Calculated properties

ML GaS supported on VTe2; r2SCAN+rVV10 with HSE06 band edges (remark: this method failed a lab check: a barrier's change between two contacts, against spectra); electron barrier height: 1.21 eV; hole barrier height: 2.06 eV
Fe(110)/CaF2(111); r2SCAN+rVV10 with HSE06 band edges; electron barrier height: 3.44 eV
Im-3m K(110) on Pnna GeAsSe(001), fit 2; r2SCAN+rVV10 with HSE06 band edges (remark: this method failed a lab check: a barrier's change between two metals on one substrate); electron barrier height: 0.551 eV; hole barrier height: 1.73 eV
Cr3Si/InAlAs2(110); r2SCAN with HSE06 band edges (remark: this method failed a lab check: a barrier's change between two contacts on one III–V crystal; this method failed a lab check: a barrier's change between two nitrides or other such compounds on Si or Ge); electron barrier height: 0.190 eV; hole barrier height: 1.17 eV
VB2(10-11) (P6/mmm) on a GeSe(100) (Pnma) substrate; r2SCAN+rVV10 with HSE06 band edges (remark: this method failed a lab check: a barrier's change between two metals on one substrate); electron barrier height: 0.192 eV; hole barrier height: 1.14 eV
Fe2B(001) (I4/mcm) on a HfO2(001) (P42/nmc) substrate; r2SCAN+rVV10 with HSE06 band edges (remark: this method failed a lab check: a barrier's change between two metals on one substrate); electron barrier height: 1.84 eV; hole barrier height: 4.46 eV
Fm-3m Au(111) on P-3m1 CaMg2As2(10-11), fit 3; r2SCAN+rVV10 with HSE06 band edges (remark: this method failed a lab check: a barrier's change between two metals on one substrate); electron barrier height: 1.12 eV; hole barrier height: 0.722 eV
Y2BiO2(101) (I4/mmm) on a SrSi6N8(010) (Imm2) substrate; r2SCAN+rVV10 with HSE06 band edges (remark: this method failed a lab check: a barrier's change between two metals on one substrate); electron barrier height: 2.48 eV; hole barrier height: 1.96 eV
In(101) on ThO2(111) (fluorite structure); r2SCAN+rVV10 with HSE06 band edges; electron barrier height: 2.14 eV
MgAg(110) (Pm-3m) on a GaAs(110) (F-43m) substrate; r2SCAN+rVV10 with HSE06 band edges (remark: this method failed a lab check: a barrier's change between two metals on one substrate); electron barrier height: 0.720 eV; hole barrier height: 0.586 eV
ML SnSe2 supported on NiTe2; r2SCAN+rVV10 with HSE06 band edges (remark: this method failed a lab check: a barrier's change between two contacts, against spectra); electron barrier height: 0.142 eV; hole barrier height: 1.29 eV
Fm-3m Pd(100) on Fd-3m ZnAl2O4(100), fit 3; r2SCAN+rVV10 with HSE06 band edges (remark: this method failed a lab check: a barrier's change between two metals on one substrate); electron barrier height: 2.72 eV; hole barrier height: 3.32 eV
MoSi2/AlGaSb2(110); r2SCAN with HSE06 band edges (remark: this method failed a lab check: a barrier's change between two contacts on one III–V crystal; this method failed a lab check: a barrier's change between two nitrides or other such compounds on Si or Ge); electron barrier height: 0.239 eV; hole barrier height: 0.609 eV
Cu(100) (Fm-3m) on a BiOF(001) (P4/nmm) substrate; r2SCAN+rVV10 with HSE06 band edges (remark: this method failed a lab check: a barrier's change between two metals on one substrate); electron barrier height: 0.607 eV; hole barrier height: 3.60 eV
Co(10-10) (P63/mmc) on a LaOF(101) (P4/nmm) substrate; r2SCAN+rVV10 with HSE06 band edges (remark: this method failed a lab check: a barrier's change between two metals on one substrate); electron barrier height: 3.11 eV; hole barrier height: 3.28 eV
SrHg(110) (Pm-3m) on a GeTe(11-20) (R3m) substrate; r2SCAN+rVV10 with HSE06 band edges (remark: this method failed a lab check: a barrier's change between two metals on one substrate); electron barrier height: 0.436 eV
Pnnm Pd2B(010) on Pnma SrCaSi(100); r2SCAN+rVV10 with HSE06 band edges (remark: this method failed a lab check: a barrier's change between two metals on one substrate); electron barrier height: 0.624 eV; hole barrier height: 0.217 eV
ML SnSe supported on Ga(010); r2SCAN+rVV10 with HSE06 band edges (remark: the sheet didn't stay whole; this method failed a lab check: a barrier's change between two contacts, against spectra); electron barrier height: 0.695 eV; hole barrier height: 0.850 eV
Os on InAlAs2(001); r2SCAN with HSE06 band edges (remark: this method failed a lab check: a barrier's change between two contacts on one III–V crystal; this method failed a lab check: a barrier's change between two nitrides or other such compounds on Si or Ge); electron barrier height: 0.606 eV; hole barrier height: 0.754 eV
Ta(110) (Im-3m) on a BiOBr(001) (P4/nmm) substrate; r2SCAN+rVV10 with HSE06 band edges (remark: this method failed a lab check: a barrier's change between two metals on one substrate); electron barrier height: -0.544 eV; hole barrier height: 3.34 eV
Rh(001)/tetragonal zirconia-type ZrO2(101); r2SCAN+rVV10 with HSE06 band edges; electron barrier height: 2.21 eV
Nb2AlC(0001) (P63/mmc) on an AlGaN2(100) (Pmc21) [wurtzite (11-20)] substrate; r2SCAN+rVV10 with HSE06 band edges (remark: this method failed a lab check: a barrier's change between two metals on one substrate); electron barrier height: 1.58 eV; hole barrier height: 2.81 eV
ML GaTe supported on Ni(100); r2SCAN+rVV10 with HSE06 band edges (remark: this method failed a lab check: a barrier's change between two contacts, against spectra); electron barrier height: 0.771 eV; hole barrier height: 1.35 eV
PtSn(10-10) (P63/mmc) on a CaZrO3(100) (Pnma) substrate; r2SCAN+rVV10 with HSE06 band edges (remark: this method failed a lab check: a barrier's change between two metals on one substrate); electron barrier height: 1.63 eV; hole barrier height: 4.00 eV
YB12(110) (Fm-3m) on a Ca2Ta2O7(110) (Fd-3m) substrate; r2SCAN+rVV10 with HSE06 band edges (remark: this method failed a lab check: a barrier's change between two metals on one substrate); electron barrier height: 0.996 eV; hole barrier height: 2.72 eV
ZrSi2/Ga2AsP(001); r2SCAN with HSE06 band edges (remark: this method failed a lab check: a barrier's change between two contacts on one III–V crystal; this method failed a lab check: a barrier's change between two nitrides or other such compounds on Si or Ge); electron barrier height: 1.17 eV; hole barrier height: 0.642 eV
NbSi2(0001) (P6222) on a BaSnO3(100) (Pm-3m) substrate; r2SCAN+rVV10 with HSE06 band edges (remark: this method failed a lab check: a barrier's change between two metals on one substrate); electron barrier height: -0.668 eV; hole barrier height: 3.25 eV
Mg(0001) (P63/mmc) on a NiBr2(0001) (R-3m) substrate; r2SCAN+rVV10 with HSE06 band edges (remark: this method failed a lab check: a barrier's change between two metals on one substrate); electron barrier height: 1.04 eV; hole barrier height: 2.24 eV
Fe(111) (Im-3m) on an Ag2BaSnS4(010) (I222) substrate; r2SCAN+rVV10 with HSE06 band edges (remark: this method failed a lab check: a barrier's change between two metals on one substrate); electron barrier height: 0.639 eV; hole barrier height: 0.682 eV
W(110) (Im-3m) on a Ca2Nb2O7(110) (Fd-3m) substrate; r2SCAN+rVV10 with HSE06 band edges (remark: this method failed a lab check: a barrier's change between two metals on one substrate); electron barrier height: 0.425 eV; hole barrier height: 2.50 eV
SrAg5(0001) (P6/mmm) on a CaNb2O4(010) (Pbcm) substrate; r2SCAN+rVV10 with HSE06 band edges (remark: this method failed a lab check: a barrier's change between two metals on one substrate); electron barrier height: 2.07 eV; hole barrier height: 0.0209 eV
Pm-3m YMg(100) on Cmc21 Gd3GaO6(110); r2SCAN+rVV10 with HSE06 band edges (remark: this method failed a lab check: a barrier's change between two metals on one substrate; 4f levels left out); electron barrier height: 1.14 eV; hole barrier height: 4.18 eV